[r2SCAN+rVV10] WMoSe4 (R3m), neutral Se-on-Mo antisite, 24-atom cell (remark: doubtful: the moment doesn't fit the electron count, so bands are partly filled on this k-mesh): net spin moment of the cell = 0.625 μB, largest spin moment on one atom = 0.360 μB
[DFT-HSE06] NbCoAl5 (P4/mmm, #123), neutral Nb on the Co site, 28 atoms/cell: density of states within about 0.4 eV of the Fermi level = 0.387 states/eV per atom